Calculated properties

Formula & Symmetry & Case & experiment & Theory & Remark & Result \\
\hline
ordered AlAs₀.₂₅P₀.₇₅ & #8 & - & - & PET-OMat-S (machine-learned potential) & - & formation energy per atom -0.58 eV atom⁻¹ \\
monoclinic gallium(III) oxide & - & (100)-oriented surface, film 11.9 angstroms in thickness & - & PW91 & - & ionization energy 7.10 eV \\
ordered SnWS₂Te₁.₅Se₀.₅ & #156 & - & - & rVV10 & - & density of electronic states g(E) within roughly 0.4 eV on either side of the Fermi level 0.369 states/eV per atom \\
Pd₃P & - & (010)-oriented slab, roughly 7 Å in thickness, outermost Pd sites occupied by Sc & - & PBEsol & - & mean nearest-neighbour distance 2.357 Å; geometric thickness (center to center of the outermost atoms) 6.538 Å; nearest-neighbour distance from a substitution site to the rest of the slab 2.491 Å \\
HfO2 & - & (100) film, about 12 Å thick, with Se for the outermost O & - & HSE06@PBE & - & computed band-gap energy 1.30 eV \\
rock-salt AlAs & Fm-3m & (001) surface, 10.6 Å film & - & PBE+D3(BJ) & doubtful: it includes the strain energy of another functional's geometry & surface energy 0.67 J/m² \\
ordered Ge₀.₂₅Si₀.₇₅ & #42 & (100)-oriented surface, 7.8 Å layer with hydrogen surface passivation & - & PBEsol & - & ionization energy 4.78 eV \\
tetragonal germania & - & (100)-oriented surface, film 11.0 angstroms in thickness & - & HSE06@PBE & - & E_vac − E_CBM 5.78 eV \\
chromium trichloride & #153 & - & a = 6, c = 17.3 Å (hexagonal CrCl3 type) & rev-vdW-DF2 & - & a-axis length 5.941 Å; lattice constant c 18.48 Å \\
Pd₃Ni₃GeSi₂ & #174 & substitutional indium on the silicon site (next to 6 Ni and 3 Pd), In doping level: 16.7% & - & PBEsol & - & density of electronic states g(E) within roughly 0.4 eV on either side of the Fermi level 0.328 states/eV per atom \\
Li8PbO6 & R-3 & neutral Li vacancy (3-fold site), 30-atom cell & - & PBEsol & - & net μ_spin per cell 0.998 Bohr magnetons; maximum site-projected spin moment 0.122 Bohr magnetons \\
PbSi₂Ge₃ & #44 & (010)-oriented surface, film 12.2 angstroms in thickness & - & PBEsol & - & work function Φ 4.70 eV \\
Ca₃Hg₃As₂P & #189 & - & - & PBEsol & - & density of electronic states g(E) within roughly 0.4 eV on either side of the Fermi level 0.374 states/eV per atom \\
Fe₃Pd & #65 & (010)-oriented surface, film 6.3 angstroms in thickness & - & PBE & - & density of electronic states g(E) within roughly 0.2 eV on either side of the Fermi level 0.926 states/eV per atom; spin polarization around the Fermi energy -63.44 %; maximum site-projected spin moment 2.896 Bohr magnetons \\
eta2-AlCu & #12 & (010)-oriented surface, film 4.0 angstroms in thickness & - & LDA & - & density of electronic states g(E) within roughly 0.2 eV on either side of the Fermi level 0.424 states/eV per atom \\
CrRu₂O₆ & - & ultrathin sheet & - & LDA & doubtful & magnetic moment per atom 0.06 μB/atom \\
Cu3Au-type Ni₃Mn & - & (111)-oriented surface, film 6.1 angstroms in thickness & - & PW91 & - & density of electronic states g(E) within roughly 0.2 eV on either side of the Fermi level 1.144 states/eV per atom; spin polarization around the Fermi energy -40.73 %; maximum site-projected spin moment 3.744 Bohr magnetons \\
β-germanium(IV) nitride & - & substitutional selenium on the nitrogen site (site 1 of 2), site fraction 1/16 & - & PBEsol & - & a-axis length 8.280 Å; lattice constant c 3.146 Å; average nearest-neighbor distance at the 3-coordinate dopant site 2.354 Å; ΔV_atom/V_atom 6.280 % \\
Sn3GeTe3SSe4 & - & sheet & - & r2SCAN & doubtful: it includes the strain energy of another functional's geometry & formation energy per atom -0.19 eV atom⁻¹ \\
LaYAl₂O₆ & #44 & substitutional lead on the aluminum site, site fraction 1/8 & - & PBE & - & net μ_spin per cell 1 Bohr magnetons; maximum site-projected spin moment 0.279 Bohr magnetons \\
ordered Sc₀.₂₅In₀.₅Al₀.₂₅N & #8 & - & - & PBE & doubtful: it includes the strain energy of another functional's geometry & formation energy per atom -0.65 eV atom⁻¹ \\
ordered SnS₀.₅Te₀.₅ & #166 & (11-20)-oriented surface, film 8.5 angstroms in thickness & - & PBEsol & - & ionization energy 4.53 eV \\
tin(IV) nitride & #159 & neutral nitrogen monovacancy (site 3 of 4), simulation box of 28 atoms & - & PBEsol & - & average outward displacement of the defect's nearest neighbors -0.107 Å; maximum host-atom displacement 0.113 Å \\
ZrSSe & #186 & - & - & LDA & doubtful & density of electronic states g(E) within roughly 0.2 eV on either side of the Fermi level 0.210 states/eV per atom \\